DFT results

formula  system  method  remark  Fermi level above the amorphous InGa₃Zn₂O₈ VBM at which charge states +1 and 0 have equal formation energy [eV]
Ge on Ga's site with added H near the interface of amorphous Al2O3 on amorphous InGa3Zn2O8  2.1 Å into the amorphous InGa3Zn2O8 from interface 1  HSE06 hybrid DFT  one site in one model; a metastable level; the glass itself may hold the carrier; includes a wider rearrangement of the stack; this method missed its lab check  2.14
an O vacancy near the interface of amorphous HfO2 on amorphous InGa3Zn2O8  1.0 Å into the amorphous HfO2 from interface 1  TASK  one site in one model; one charge is only metastable; the same calculation in HSE06 missed its lab check  3.48